crystal; symmetry; system; method; remark; result; lab value
orthorhombic ordered Hf0.5Ti0.5O2; Pmn21, No. 31; -; GGA-PBE; -; "theoretical density 6.882 g/cm3; mean nearest-neighbour (NN) spacing 2.003 angstrom; length of lattice vector a 3.118 angstrom; cell length b 9.487 angstrom; cell length c 4.737 angstrom; average distance from the Hf site to its 6 nearest neighbors 2.080 angstrom"; Hf0.5Ti0.5O2 (Pbcn): density = 7.21 g/cm³
tetragonal BiInCs2Cl6; P4/mmm, No. 123; -; GGA-PBEsol; -; "theoretical density 3.938 g/cm3; mean nearest-neighbour (NN) spacing 2.931 angstrom; length of lattice vector a 5.525 angstrom; cell length c 11.08 angstrom; average distance from the In site to its 6 nearest neighbors 2.786 angstrom"; -
orthorhombic ordered Zr0.5Ti0.5O2; Cmmm, No. 65; (001) biaxial strain, ε = +2%; rigid-ion Morse (force field); -; V/N 12 Å³/atom; -
Ge2SiN4; P21/m; +3% uniaxial strain along [001]; GGA-PBE; doubtful; "hole eff. mass (directional harmonic avg.) 1.619 m0; energy difference ΔE with respect to the unstrained lattice 7.780 meV atom⁻¹"; -
perovskite barium metastannate; -; -; PW91; without LO-TO splitting; highest optical phonon frequency at Γ 572 cm⁻¹; highest zone-centre phonon = 723 cm⁻¹ (cubic perovskite, single crystal, LO3 mode, flux-grown, far-IR spectroscopy)
Zn3WN4; Pmn21; -1.2% biaxial strain in the (100) plane; PET-OMat-S (machine-learned potential); -; V/N 12 Å³/atom; -
cubic perovskite barium bismuth oxide; -; -; MACE-MPA-0 (machine-learned potential); -; E − E(C2/m) 20.86 meV atom⁻¹; -
monoclinic NbLaS4; Cm, No. 8; external pressure of 1.5 GPa; DFT-LDA; -; near-Fermi-level density of states (DOS, window half-width ≈ 0.2 eV) 0.568 states/eV per atom; -